Computed values

As measured, Sn (γ) has a work function of 4.38 eV (outgassed surface, photoelectric threshold).
Q: What does PBEsol give for the (001) surface of bct Sn (space group I4/mmm) (21.9 Å film)?
A: The vacuum work function is 4.1 eV.

Task: estimate the r²SCAN+SOC result for a Tc2P3(100) slab (space group C2/m, no. 12) (slab thickness = 15.3 Å).
Answer: vacuum work function 5.2 eV

Q: What does PBEsol give for a MgZrRhIn(110) slab (space group F-43m, no. 216) (slab thickness = 9.3 Å)?
A: The vacuum work function is 3.8 eV.

Task: estimate the mBEEF result for the (110) surface of LaSc2Al3 (space group P4/mmm) (4.9 Å film).
Answer: vacuum work function 3.1 eV

Q: What does PBEsol give for a HgGeSe(110) slab (space group Pmn21, no. 31) (slab thickness = 16.6 Å)?
A: The vacuum work function is 4.6 eV.

Q: What does LDA give for a SrNiGe2(11-20) slab (space group R-3m, no. 166) (slab thickness = 6.0 Å)?
A: The vacuum work function is 3.3 eV.

Task: estimate the r²SCAN result for a Ru2NiAl3(110) slab (space group P4/mmm, no. 123) (slab thickness = 8.4 Å).
Answer: vacuum work function 4.8 eV

Q: What does PBEsol give for a Ru2CuAl6(100) slab (space group C2/m, no. 12) (slab thickness = 8.4 Å)?
A: The vacuum work function is 3.9 eV.